Simulation summary

PET-OMat-S (machine-learned potential) run on Co2Ni2Cu [P-3m1] (remark: without LO-TO splitting) finished: highest zone-center phonon frequency = 288 cm⁻¹
DFT (PBEsol) run on Ti3Mo2Pt [Cmmm] (remark: without LO-TO splitting) finished: highest zone-center phonon frequency = 324 cm⁻¹
DFT (PBEsol) run on Sr3As2 [Immm, #71] (remark: without LO-TO splitting) finished: highest zone-center phonon frequency = 157 cm⁻¹
PET-OMat-S+D3(BJ) (machine-learned potential) run on GaInSe3 [C2/m, #12] (remark: without LO-TO splitting) finished: highest zone-center phonon frequency = 261 cm⁻¹
PET-MAD-S 1.6 (machine-learned potential) run on InAg2Sr2 [P4/mbm, #127] (remark: without LO-TO splitting) finished: highest zone-center phonon frequency = 138 cm⁻¹
DFT (PBEsol) run on BaI4 [P-1, #2] (remark: without LO-TO splitting) finished: highest zone-center phonon frequency = 154 cm⁻¹
PET-OMat-S (machine-learned potential) run on Pt3LaSb [I4mm, #107] (remark: without LO-TO splitting) finished: highest zone-center phonon frequency = 219 cm⁻¹
MACE-MPA-0 (machine-learned potential) run on Zn3Ni2Ti2 [R-3m, #166] (remark: without LO-TO splitting) finished: highest zone-center phonon frequency = 243 cm⁻¹
SevenNet-l3i5 (machine-learned potential) run on YBa2S3 [C2/m, #12] (remark: without LO-TO splitting) finished: highest zone-center phonon frequency = 234 cm⁻¹
DFT (PBEsol) run on Al4Cu3Ag2Ti [Cm, #8] (remark: without LO-TO splitting) finished: highest zone-center phonon frequency = 361 cm⁻¹
SevenNet-l3i5 (machine-learned potential) run on Ag2Cr2SbS6 [C2/m, #12] (remark: without LO-TO splitting) finished: highest zone-center phonon frequency = 359 cm⁻¹
MACE-MPA-0 (machine-learned potential) run on Cu4ZrS4 [I-42m] (remark: without LO-TO splitting) finished: highest zone-center phonon frequency = 409 cm⁻¹
PBEsol+D3(BJ) run on RbBaBr3 [Pmmn] (remark: without LO-TO splitting) finished: highest zone-center phonon frequency = 152 cm⁻¹
PET-OMat-S (machine-learned potential) run on Sr2Cu2HfSe5 [C2/m] (remark: without LO-TO splitting) finished: highest zone-center phonon frequency = 200 cm⁻¹
DFT (PBEsol) run on AlSr2GeAs [P21/m, #11] (remark: without LO-TO splitting) finished: highest zone-center phonon frequency = 396 cm⁻¹
MACE-MPA-0+D3(BJ) (machine-learned potential) run on SnRbCl3 [P21/m, #11] (remark: without LO-TO splitting) finished: highest zone-center phonon frequency = 261 cm⁻¹
EAM (force field) run on Cu4ZrMg3 [R-3m, #166] (remark: without LO-TO splitting) finished: highest zone-center phonon frequency = 294 cm⁻¹
PET-OMat-S (machine-learned potential) run on MnNi2Ga3 [P4/mmm] (remark: without LO-TO splitting) finished: highest zone-center phonon frequency = 243 cm⁻¹
DFT (PBEsol) run on RuBa2LiO6 [Fm-3m, #225] (remark: doubtful; without LO-TO splitting) finished: highest zone-center phonon frequency = 714 cm⁻¹
DFT (PBEsol) run on FrICl2 [R-3m, #166] (remark: without LO-TO splitting) finished: highest zone-center phonon frequency = 263 cm⁻¹
PET-OMat-S (machine-learned potential) run on Mo4Nb [I4/m, #87] (remark: without LO-TO splitting) finished: highest zone-center phonon frequency = 257 cm⁻¹
PET-OMat-S (machine-learned potential) run on Y2Ge5 [Pmmn] (remark: without LO-TO splitting) finished: highest zone-center phonon frequency = 245 cm⁻¹
DFT (PBEsol) run on WTiN [I41md, #109] (remark: without LO-TO splitting) finished: highest zone-center phonon frequency = 650 cm⁻¹
PET-MAD-S 1.6 (machine-learned potential) run on Cu4Au4Ge [I4/mmm, #139] (remark: without LO-TO splitting) finished: highest zone-center phonon frequency = 184 cm⁻¹